Computed values

- monoclinic Na$_2$RbCsH$_4$O$_4$ (space group Cm): GGA-PBE calculated energy band gap 2.44 eV